Relaxed structures from a DFT study of Cr on Si's site at the Si core of the Frank partial of vacancy type in SiC (P63mc)

They can include metastable forms and reference structures, such as a clean host or a free molecule. Learned potentials proposed many of the starting structures, and made any amorphous part.

The defect in the dipole's cell (C360CrSi359, charge -2, net moment 4 μB), relaxed in r2SCAN:
720
Lattice="15.9459 -19.0004 0.0069 16.0182 19.0004 0.1043 0 0 12.3107" pbc="T T T"
C 15.936 -9.074 0.031
Si 19.474 -8.431 0.046
C 14.197 -6.489 0.047
C 21.253 -8.995 0.051
Si 24.798 -8.033 0.067
C 19.482 -6.545 0.064
Si 15.984 -5.928 0.062
Si 21.237 -5.858 0.068
C 16.033 -4.058 0.092
C 21.253 -3.997 0.082
C 10.71 -3.709 0.063
Si 17.799 -3.433 0.093
Si 12.551 -3.337 0.094
C 17.874 -1.561 0.12
Si 16.136 -0.932 0.136
Si 21.352 -0.899 0.103
C 21.215 0.92 0.141
Si 19.513 1.554 0.136
C 8.986 2.864 0.116
C 14.288 3.411 0.147
C 19.476 3.427 0.116
Si 10.731 3.747 0.146
Si 21.241 3.99 0.102
Si 16.03 4.057 0.131
C 10.687 5.605 0.11
Si 7.116 5.748 0.065
C 16.007 5.932 0.11
C 21.269 5.856 0.089
Si 12.457 6.377 0.111
Si 17.771 6.57 0.101
C 7.127 7.655 0.064
C 12.467 8.255 0.093
C 17.767 8.465 0.085
Si 10.659 8.686 0.085
Si 15.992 9.079 0.087
C 10.663 10.566 0.069
C 12.691 -1.511 0.171
Si 10.981 -0.87 0.225
C 16.117 0.932 0.159
Si 14.386 1.551 0.186
C 11.04 0.918 0.282
Si 9.221 1.023 0.391
Si 6.353 0.23 1.225
C 8 -3.319 1.407
Si 4.457 -2.307 1.425
C 4.494 -0.358 1.353
Si 0.787 0.322 1.445
C 25.317 0.409 1.425
C 16.784 -16.754 1.484
C 18.618 -14.2 1.525
C 13.232 -14.042 1.516
Si 15.025 -13.492 1.524
Si 20.404 -13.518 1.549
C 15.042 -11.571 1.547
C 9.728 -11.109 1.526
Si 13.281 -10.83 1.543
C 7.945 -8.391 1.506
Si 11.513 -8.152 1.542
C 6.166 -5.676 1.48
Si 7.971 -5.228 1.465
C 2.631 -2.903 1.455
Si 24.253 -1.079 1.542
C 6.348 2.286 1.481
Si 2.661 2.877 1.477
C 20.402 -11.587 1.574
Si 18.607 -10.995 1.563
C 18.599 -9.095 1.58
C 13.266 -8.933 1.557
C 23.924 -8.746 1.603
Si 16.83 -8.455 1.576
Si 22.119 -8.3 1.595
C 16.846 -6.566 1.598
C 22.118 -6.435 1.606
C 11.521 -6.267 1.557
Si 18.614 -5.931 1.605
Si 13.34 -5.833 1.588
Si 23.865 -5.7 1.606
C 18.651 -4.06 1.627
C 13.399 -3.983 1.629
C 23.843 -3.884 1.607
Si 15.185 -3.416 1.635
Si 20.405 -3.392 1.626
Si 9.819 -3.013 1.605
Si 25.495 -2.968 1.601
C 29.114 -2.934 1.592
C 20.498 -1.535 1.65
C 30.902 -0.307 1.571
Si 27.172 0.521 1.56
Si 22.157 1.518 1.637
C 27.365 2.509 1.598
Si 29.174 3.018 1.602
Si 8.036 3.308 1.629
C 22.062 3.376 1.634
Si 23.869 3.744 1.623
C 8.028 5.219 1.616
C 23.925 5.626 1.611
C 18.637 5.934 1.641
Si 25.743 5.978 1.623
Si 9.776 6.099 1.642
Si 15.125 6.537 1.646
Si 20.418 6.502 1.632
C 9.797 7.983 1.626
Si 7.982 8.378 1.605
C 15.122 8.424 1.629
C 20.416 8.39 1.62
Si 23.993 8.711 1.617
Si 13.329 8.945 1.628
Si 18.657 9.075 1.621
C 13.319 10.843 1.612
C 18.642 10.975 1.608
Si 11.51 11.306 1.606
Si 22.204 11.41 1.605
Si 16.859 11.633 1.607
C 11.497 13.218 1.598
C 16.843 13.555 1.593
Si 13.217 14.096 1.595
Si 18.64 14.172 1.584
Si 14.972 16.757 1.576
C 15.277 -1.552 1.675
Si 13.552 -0.915 1.707
Si 18.739 -0.928 1.66
C 13.563 0.927 1.736
C 18.687 0.934 1.688
Si 16.956 1.563 1.694
C 11.676 3.322 1.696
C 16.889 3.441 1.671
Si 13.408 3.991 1.683
Si 18.64 4.055 1.658
C 13.369 5.842 1.653
C 9.95 -1.18 1.794
Si 11.826 1.507 1.794
C 8.764 -0.07 2.04
C 7.283 -0.562 2.608
Si 7.181 -2.513 2.901
Si 3.564 0.305 2.927
C 14.043 -16.695 3.03
Si 15.868 -16.102 3.029
Si 8.847 -7.856 3.045
C 8.834 -5.952 3.022
Si 5.314 -4.951 3.012
C 5.347 -3.004 2.973
C 1.723 -0.325 2.971
C 3.587 2.237 3.006
Si 5.402 2.908 3.029
C 15.914 -14.174 3.057
Si 17.71 -13.557 3.068
Si 12.364 -13.318 3.058
C 17.718 -11.636 3.095
C 12.379 -11.393 3.077
Si 15.94 -10.971 3.09
Si 21.264 -10.882 3.121
Si 10.632 -10.582 3.067
C 15.937 -9.073 3.108
C 21.253 -8.995 3.128
C 10.6 -8.682 3.074
Si 14.178 -8.368 3.101
Si 19.475 -8.429 3.124
Si 24.798 -8.034 3.143
C 14.198 -6.488 3.124
C 19.485 -6.541 3.142
C 24.8 -6.166 3.143
Si 15.984 -5.928 3.139
Si 21.243 -5.852 3.146
Si 10.662 -5.575 3.095
Si 26.521 -5.255 3.143
C 10.71 -3.709 3.14
Si 23.01 -3.283 3.146
C 26.495 -3.331 3.141
Si 28.162 -2.319 3.13
C 23.195 -1.366 3.143
C 28.076 -0.276 3.111
Si 29.956 0.35 3.113
Cr 24.243 1.055 3.082
C 24.656 3.048 3.146
Si 26.487 3.255 3.144
C 5.383 4.872 3.081
Si 7.116 5.748 3.142
C 7.127 7.655 3.142
C 10.663 10.566 3.146
C 21.304 10.844 3.146
C 15.974 10.982 3.149
Si 14.174 11.556 3.148
Si 19.54 11.583 3.143
C 14.149 13.495 3.135
C 19.53 13.505 3.126
Si 15.929 14.189 3.129
C 15.908 16.116 3.115
Si 17.728 16.75 3.098
C 16.033 -4.058 3.169
C 21.265 -3.984 3.16
Si 17.8 -3.432 3.17
Si 12.551 -3.337 3.171
C 17.875 -1.561 3.196
C 12.691 -1.511 3.248
Si 16.137 -0.932 3.213
Si 21.376 -0.887 3.185
C 16.118 0.932 3.236
C 21.296 0.939 3.237
Si 19.554 1.559 3.222
C 8.986 2.864 3.193
C 14.289 3.411 3.224
C 19.484 3.428 3.199
Si 10.731 3.747 3.224
Si 21.249 3.981 3.187
Si 16.031 4.057 3.209
C 26.589 5.218 3.156
C 10.687 5.606 3.188
C 21.273 5.85 3.173
C 16.008 5.932 3.188
Si 23.079 6.31 3.154
Si 12.457 6.377 3.188
Si 17.772 6.57 3.179
C 23.076 8.197 3.155
C 12.467 8.255 3.171
C 17.767 8.464 3.163
Si 10.659 8.686 3.163
Si 21.323 8.948 3.157
Si 15.992 9.079 3.164
Si 10.981 -0.87 3.302
Si 14.387 1.551 3.263
C 11.04 0.918 3.359
Si 9.221 1.023 3.469
Si 6.353 0.23 4.302
C 4.494 -0.358 4.43
Si 7.971 -5.228 4.542
C 8 -3.319 4.485
C 2.631 -2.903 4.533
Si 4.457 -2.307 4.502
Si 0.788 0.322 4.522
C 16.785 -16.754 4.561
C 18.618 -14.2 4.602
C 13.233 -14.04 4.593
Si 15.026 -13.491 4.599
Si 20.404 -13.517 4.627
C 15.042 -11.57 4.624
C 9.729 -11.107 4.604
Si 18.607 -10.995 4.64
Si 13.281 -10.829 4.617
C 13.266 -8.933 4.633
C 7.945 -8.391 4.584
Si 11.513 -8.152 4.618
C 11.521 -6.267 4.634
C 6.166 -5.676 4.558
C 30.904 -0.307 4.649
C 6.348 2.286 4.558
Si 2.661 2.877 4.555
C 20.402 -11.587 4.652
C 18.599 -9.094 4.656
C 23.924 -8.745 4.68
Si 16.831 -8.455 4.653
Si 22.118 -8.301 4.672
C 16.847 -6.566 4.675
C 22.118 -6.435 4.683
Si 18.614 -5.93 4.683
Si 13.34 -5.833 4.665
Si 23.865 -5.701 4.681
C 18.652 -4.059 4.703
C 13.399 -3.983 4.706
C 23.844 -3.886 4.684
Si 15.186 -3.416 4.712
Si 20.406 -3.391 4.702
Si 9.818 -3.013 4.682
Si 25.499 -2.976 4.685
C 29.115 -2.934 4.67
C 20.501 -1.534 4.721
Si 24.269 -1.084 4.712
Si 18.742 -0.928 4.733
C 25.364 0.39 4.718
Si 27.201 0.513 4.664
C 27.373 2.509 4.679
Si 29.179 3.019 4.677
Si 8.036 3.308 4.707
C 16.891 3.441 4.749
C 22.076 3.369 4.74
Si 23.877 3.763 4.673
Si 18.643 4.054 4.739
C 8.028 5.219 4.694
C 23.927 5.635 4.693
C 13.369 5.842 4.731
C 18.638 5.933 4.72
Si 25.746 5.982 4.693
Si 9.776 6.099 4.719
Si 15.125 6.537 4.724
Si 20.419 6.502 4.711
C 9.797 7.983 4.704
Si 7.982 8.378 4.683
C 15.122 8.424 4.707
C 20.416 8.39 4.698
Si 23.993 8.712 4.694
Si 13.329 8.945 4.706
Si 18.657 9.074 4.699
C 13.318 10.843 4.689
C 18.642 10.976 4.685
Si 11.51 11.306 4.684
Si 22.204 11.41 4.682
Si 16.859 11.633 4.685
C 11.497 13.219 4.676
C 16.843 13.555 4.67
Si 13.218 14.095 4.673
Si 18.639 14.173 4.661
Si 14.974 16.757 4.654
C 15.277 -1.553 4.751
Si 13.552 -0.915 4.783
C 13.563 0.927 4.812
C 18.695 0.934 4.758
Si 22.191 1.516 4.835
Si 16.962 1.563 4.766
C 11.676 3.322 4.773
Si 13.408 3.991 4.76
C 9.95 -1.18 4.871
Si 11.826 1.507 4.872
C 8.763 -0.071 5.117
C 7.283 -0.562 5.686
Si 7.181 -2.513 5.979
C 1.724 -0.325 6.049
Si 3.565 0.305 6.004
C 14.048 -16.693 6.108
Si 15.87 -16.1 6.107
C 15.915 -14.172 6.134
Si 17.71 -13.556 6.145
Si 12.378 -13.304 6.135
Si 10.634 -10.578 6.144
Si 8.847 -7.855 6.122
C 8.834 -5.952 6.099
Si 5.314 -4.95 6.09
C 5.347 -3.004 6.051
Si 24.511 1.251 6.117
C 3.587 2.237 6.084
Si 5.402 2.908 6.106
C 17.718 -11.636 6.172
C 12.385 -11.385 6.155
Si 15.941 -10.97 6.167
Si 21.264 -10.882 6.199
C 15.936 -9.073 6.185
C 21.253 -8.995 6.206
C 10.6 -8.68 6.152
Si 14.178 -8.368 6.178
Si 19.474 -8.431 6.201
Si 24.798 -8.033 6.221
C 14.197 -6.488 6.201
C 19.482 -6.545 6.219
C 24.8 -6.165 6.22
Si 15.984 -5.928 6.216
Si 21.238 -5.858 6.224
Si 10.662 -5.575 6.172
Si 26.523 -5.254 6.223
C 16.033 -4.058 6.246
C 21.255 -3.996 6.237
C 10.71 -3.709 6.218
Si 17.8 -3.432 6.246
Si 12.551 -3.337 6.249
Si 22.996 -3.303 6.227
C 26.5 -3.331 6.223
Si 28.169 -2.32 6.211
C 23.157 -1.419 6.226
C 28.107 -0.276 6.201
Si 29.969 0.351 6.198
C 24.703 3.093 6.217
Si 26.541 3.311 6.216
C 5.383 4.872 6.158
C 26.603 5.245 6.234
Si 7.116 5.748 6.22
Si 23.076 6.317 6.231
C 7.127 7.655 6.219
C 23.075 8.201 6.233
C 12.467 8.255 6.248
C 17.767 8.464 6.241
Si 10.659 8.686 6.241
Si 21.323 8.95 6.234
Si 15.992 9.079 6.242
C 10.663 10.566 6.224
C 21.304 10.845 6.223
C 15.974 10.982 6.227
Si 14.174 11.556 6.225
Si 19.54 11.584 6.221
C 14.149 13.495 6.213
C 19.53 13.506 6.203
Si 15.929 14.189 6.207
C 15.908 16.116 6.193
Si 17.729 16.751 6.175
C 17.875 -1.561 6.27
C 12.69 -1.511 6.325
Si 16.137 -0.932 6.288
Si 21.364 -0.898 6.268
C 16.12 0.932 6.309
C 21.258 0.922 6.338
Si 14.388 1.551 6.338
Si 19.538 1.551 6.307
C 8.986 2.864 6.271
C 14.289 3.411 6.301
C 19.484 3.424 6.281
Si 10.731 3.747 6.301
Si 21.249 3.983 6.274
Si 16.031 4.057 6.286
C 10.686 5.605 6.265
C 16.007 5.932 6.265
C 21.272 5.852 6.254
Si 12.457 6.377 6.266
Si 17.771 6.57 6.257
Si 10.981 -0.871 6.379
C 11.04 0.918 6.436
Si 9.221 1.023 6.546
Si 6.353 0.23 7.38
C 4.494 -0.357 7.508
C 16.787 -16.753 7.639
C 6.166 -5.675 7.636
Si 7.971 -5.227 7.62
C 8 -3.319 7.562
C 2.631 -2.902 7.611
Si 4.458 -2.307 7.58
Si 0.792 0.322 7.602
C 6.348 2.286 7.636
Si 2.662 2.877 7.633
C 18.619 -14.199 7.68
C 13.237 -14.036 7.671
Si 15.03 -13.49 7.678
Si 20.405 -13.517 7.705
C 15.044 -11.569 7.702
C 20.402 -11.587 7.73
C 9.731 -11.1 7.682
Si 18.607 -10.995 7.718
Si 13.284 -10.825 7.696
C 18.599 -9.095 7.734
C 13.267 -8.93 7.711
Si 16.83 -8.456 7.731
C 7.945 -8.389 7.662
Si 22.119 -8.301 7.75
Si 11.513 -8.151 7.696
C 11.52 -6.266 7.711
Si 13.34 -5.833 7.742
C 29.118 -2.936 7.749
C 30.912 -0.307 7.73
C 25.297 0.466 7.701
Si 27.198 0.524 7.727
C 16.843 13.555 7.748
Si 18.64 14.173 7.739
Si 14.976 16.757 7.733
C 23.925 -8.746 7.758
C 16.845 -6.567 7.753
C 22.119 -6.436 7.761
Si 18.612 -5.933 7.761
Si 23.867 -5.702 7.76
C 18.648 -4.062 7.781
C 13.399 -3.983 7.783
C 23.846 -3.888 7.763
Si 15.185 -3.417 7.789
Si 20.401 -3.397 7.781
Si 9.819 -3.013 7.76
Si 25.493 -2.955 7.761
C 15.277 -1.553 7.827
C 20.489 -1.542 7.801
Si 24.228 -1.067 7.752
Si 18.735 -0.931 7.813
C 18.679 0.93 7.839
Si 16.953 1.563 7.845
C 27.375 2.522 7.754
Si 29.186 3.022 7.755
Si 8.036 3.308 7.784
C 16.888 3.441 7.827
C 22.092 3.356 7.81
Si 23.882 3.786 7.76
Si 13.407 3.991 7.837
Si 18.64 4.054 7.816
C 8.028 5.218 7.771
C 23.932 5.644 7.767
C 13.368 5.842 7.808
C 18.637 5.933 7.798
Si 25.753 5.994 7.773
Si 9.776 6.099 7.797
Si 15.124 6.538 7.801
Si 20.417 6.504 7.789
C 9.797 7.982 7.781
Si 7.982 8.378 7.761
C 15.121 8.424 7.784
C 20.415 8.391 7.776
Si 23.993 8.715 7.772
Si 13.329 8.945 7.783
Si 18.656 9.075 7.777
C 13.318 10.843 7.767
C 18.642 10.976 7.763
Si 11.51 11.306 7.763
Si 22.204 11.411 7.76
Si 16.859 11.633 7.763
C 11.497 13.218 7.755
Si 13.218 14.094 7.751
C 9.95 -1.18 7.949
Si 13.551 -0.915 7.86
C 13.562 0.927 7.888
Si 11.826 1.507 7.948
Si 22.2 1.492 7.899
C 11.675 3.322 7.851
C 8.764 -0.07 8.195
C 7.283 -0.562 8.763
C 5.348 -3.004 9.129
Si 7.181 -2.513 9.057
C 1.726 -0.325 9.127
Si 3.566 0.305 9.083
C 14.047 -16.693 9.186
Si 15.871 -16.1 9.185
C 15.916 -14.172 9.212
Si 17.711 -13.556 9.223
Si 12.38 -13.301 9.214
C 12.386 -11.383 9.232
Si 15.941 -10.97 9.246
Si 10.635 -10.576 9.223
C 10.601 -8.679 9.23
Si 8.847 -7.854 9.2
C 8.834 -5.951 9.177
Si 5.314 -4.95 9.167
Si 24.467 1.271 9.185
C 3.588 2.238 9.162
Si 5.402 2.908 9.184
C 5.383 4.872 9.236
C 17.718 -11.636 9.25
Si 21.264 -10.883 9.277
C 15.936 -9.073 9.264
C 21.253 -8.996 9.284
Si 14.178 -8.367 9.257
Si 19.474 -8.432 9.279
Si 24.799 -8.034 9.299
C 14.197 -6.488 9.279
C 19.482 -6.545 9.297
C 24.801 -6.167 9.299
Si 15.983 -5.928 9.294
Si 21.238 -5.859 9.301
Si 10.662 -5.575 9.25
Si 26.521 -5.252 9.3
C 16.031 -4.059 9.324
C 21.254 -3.998 9.315
C 10.711 -3.709 9.296
Si 17.797 -3.434 9.324
Si 12.551 -3.337 9.326
Si 22.994 -3.304 9.302
C 26.495 -3.329 9.298
Si 28.164 -2.323 9.286
C 17.869 -1.563 9.349
C 23.152 -1.418 9.295
Si 21.355 -0.899 9.344
C 28.086 -0.273 9.268
Si 29.965 0.352 9.271
C 8.986 2.864 9.348
C 24.704 3.105 9.292
Si 26.541 3.317 9.298
Si 21.252 3.977 9.345
C 26.605 5.249 9.311
C 10.687 5.605 9.343
Si 7.116 5.748 9.298
C 21.273 5.848 9.327
C 16.006 5.932 9.342
Si 23.076 6.319 9.31
Si 12.457 6.377 9.344
Si 17.77 6.571 9.334
C 7.127 7.655 9.297
C 23.075 8.201 9.31
C 12.467 8.255 9.326
C 17.766 8.465 9.318
Si 10.66 8.685 9.318
Si 21.322 8.951 9.311
Si 15.991 9.079 9.32
C 10.663 10.565 9.302
C 21.305 10.846 9.301
C 15.974 10.982 9.305
Si 14.174 11.556 9.303
Si 19.54 11.584 9.299
C 14.149 13.494 9.291
C 19.53 13.506 9.281
Si 15.93 14.189 9.285
C 15.91 16.116 9.271
Si 17.73 16.751 9.254
C 12.692 -1.511 9.403
Si 16.133 -0.933 9.366
C 16.111 0.931 9.386
C 21.243 0.921 9.405
Si 19.528 1.549 9.381
Si 14.383 1.551 9.415
C 14.286 3.411 9.379
C 19.484 3.424 9.354
Si 10.731 3.746 9.379
Si 16.027 4.057 9.363
Si 10.982 -0.87 9.457
C 11.041 0.918 9.514
Si 9.222 1.023 9.624
Si 6.354 0.23 10.458
C 8 -3.319 10.64
C 4.495 -0.357 10.586
C 16.786 -16.753 10.717
C 13.235 -14.038 10.749
C 7.945 -8.39 10.739
C 6.166 -5.676 10.713
Si 7.971 -5.228 10.698
C 2.631 -2.903 10.689
Si 4.458 -2.307 10.658
Si 0.79 0.322 10.678
C 25.277 0.47 10.734
C 6.348 2.286 10.714
Si 2.662 2.877 10.711
C 18.618 -14.2 10.758
Si 15.028 -13.49 10.756
Si 20.405 -13.517 10.782
C 15.043 -11.569 10.78
C 20.402 -11.587 10.807
C 9.73 -11.102 10.759
Si 18.607 -10.995 10.796
Si 13.284 -10.826 10.775
C 18.599 -9.095 10.812
C 13.266 -8.931 10.79
C 23.925 -8.746 10.836
Si 16.83 -8.456 10.809
Si 22.119 -8.301 10.828
Si 11.513 -8.151 10.776
C 16.845 -6.567 10.83
C 22.118 -6.436 10.839
C 11.52 -6.267 10.79
Si 18.611 -5.933 10.838
Si 13.34 -5.833 10.821
Si 23.867 -5.702 10.838
C 23.845 -3.888 10.84
Si 9.819 -3.013 10.838
Si 25.491 -2.954 10.838
C 29.116 -2.934 10.825
Si 24.223 -1.068 10.816
C 30.907 -0.307 10.804
Si 27.184 0.523 10.796
C 27.371 2.519 10.831
Si 29.183 3.021 10.834
Si 23.878 3.784 10.842
C 8.028 5.218 10.849
C 23.931 5.643 10.844
Si 7.982 8.378 10.838
C 13.318 10.843 10.845
C 18.641 10.976 10.841
Si 11.51 11.306 10.839
Si 22.204 11.411 10.838
Si 16.859 11.634 10.84
C 11.497 13.218 10.831
C 16.843 13.555 10.826
Si 13.218 14.095 10.828
Si 18.64 14.173 10.817
Si 14.975 16.757 10.809
C 18.646 -4.063 10.859
C 13.399 -3.983 10.862
Si 15.185 -3.416 10.868
Si 20.399 -3.398 10.857
C 15.277 -1.552 10.908
C 20.483 -1.544 10.877
Si 13.552 -0.915 10.939
Si 18.73 -0.931 10.889
C 18.666 0.93 10.912
Si 16.945 1.563 10.921
Si 8.036 3.308 10.862
C 11.675 3.322 10.929
C 16.885 3.441 10.902
C 22.087 3.358 10.883
Si 13.407 3.991 10.915
Si 18.636 4.056 10.889
C 13.369 5.842 10.886
C 18.636 5.935 10.873
Si 25.751 5.992 10.853
Si 9.776 6.099 10.875
Si 15.125 6.537 10.879
Si 20.416 6.505 10.863
C 9.797 7.982 10.859
C 15.121 8.424 10.862
C 20.415 8.392 10.851
Si 23.993 8.714 10.851
Si 13.329 8.945 10.861
Si 18.656 9.076 10.854
C 9.951 -1.18 11.026
C 13.563 0.927 10.968
Si 11.826 1.507 11.027
Si 22.181 1.492 10.959
C 8.764 -0.07 11.273
C 7.283 -0.562 11.841
Si 7.182 -2.513 12.135
Si 5.314 -4.95 12.245
C 5.348 -3.004 12.206
C 1.723 -0.325 12.205
Si 3.565 0.305 12.16
C 3.587 2.237 12.24
C 14.044 -16.694 12.263
Si 15.868 -16.101 12.263
C 15.914 -14.173 12.291
Si 17.71 -13.557 12.301
Si 12.375 -13.306 12.292
C 17.718 -11.636 12.328
C 12.384 -11.386 12.31
Si 15.94 -10.97 12.324
Si 10.633 -10.579 12.303
C 10.6 -8.681 12.308
Si 14.177 -8.368 12.336
Si 8.847 -7.856 12.278
C 8.834 -5.952 12.255
Si 10.662 -5.575 12.328
C 28.087 -0.274 12.339
Si 29.96 0.351 12.344
Si 24.47 1.252 12.278
Si 5.402 2.908 12.262
C 5.383 4.872 12.314
C 15.908 16.116 12.348
Si 17.728 16.75 12.331
Si 21.264 -10.883 12.355
C 24.8 -6.165 12.378
Si 26.521 -5.254 12.376
Si 22.992 -3.303 12.376
C 26.497 -3.332 12.372
Si 28.163 -2.319 12.362
C 23.146 -1.419 12.363
C 24.695 3.09 12.367
Si 26.533 3.307 12.38
C 26.6 5.241 12.389
Si 23.076 6.313 12.391
C 23.075 8.199 12.388
Si 21.323 8.949 12.389
C 21.304 10.844 12.379
C 15.974 10.982 12.382
Si 14.174 11.556 12.381
Si 19.54 11.584 12.377
C 14.149 13.495 12.368
C 19.53 13.506 12.359
Si 15.929 14.189 12.363
